DFT results

When the Au<sub>Co</sub> defect in Ag1 Co1 Nb1 Ru1 (Pmmm) (1 in 8) is calculated with MACE-MPA-0 (machine-learned potential) (remark: doubtful: it relaxed to a cell whose proportions differ from the given one's by over 8%), the substitutional energy is -0.1 eV. We ran HSE on Ge substituting for In (site 1 of 4) in In2Ga2P3As (Pm) (1 in 8) (remark: doubtful: it includes the strain energy of another functional's geometry) and found that its substitutional energy is 1.5 eV. When the Sn<sub>Ge</sub> defect in Ba2 Ge1 Se4 (P2<sub>1</sub>/m) (1 in 4) is calculated with HSE (remark: doubtful: it includes the strain energy of another functional's geometry), the substitutional energy is 0.0 eV. We ran HSE on the Hf<sub>Gd</sub> defect in M-type gadolinium tantalate (C2/c) (1 in 4) (remark: doubtful: it includes the strain energy of another functional's geometry) and found that its substitutional energy is 2.3 eV. We ran GGA-PBEsol on the I<sub>Te</sub> defect (4-fold site) in Ge1 Sc4 Te4 (C2/m) (1 in 24) and found that its substitutional energy is -0.5 eV. When Ge substituting for Pb (site 1 of 2) in Pb3SnSe4 (Pmn21) (1 in 12) is calculated with PET-OMat-S (machine-learned potential), the substitutional energy is 0.8 eV. When the Co<sub>Pt</sub> defect in Ag2 Pt1 Sr5 (P-1) (1 in 4) is calculated with LDA (remark: doubtful: it includes the strain energy of another functional's geometry), the substitutional energy is 3.4 eV. We ran rVV10 on Cr substituting for Pt in NbSnPtS6 (P3m1) (1 in 4) and found that its substitutional energy is -0.2 eV.